DFT results

- diplatinum silicide (No. 62), (010) face, d_slab = 7.3 Å: WC surface formation energy 1.93 J m-2
- rock-salt lead selenide (No. 225), (001) face, d_slab = 9.1 Å: RPBE (remark: doubtful: it includes the strain energy of another functional's geometry) surface formation energy 0.12 J m-2